Simulation summary

NH₂-functionalized (101) face of α-cristobalite SiO₂ (4.9 groups/nm²), band of the symmetric N-H stretch of weakly hydrogen-bonded NH2 bonded to Si (2 modes per cell) at the reacting site after the step N-H* + HfCl4 → N-HfCl3* + HCl, A_cell = 1.6 nm² by PBEsol (remark: not checked against measurements; one of several forms of this termination; the product may have lower forms) => integrated IR absorption intensity per cell, polarised along the surface normal 7.9 km/mol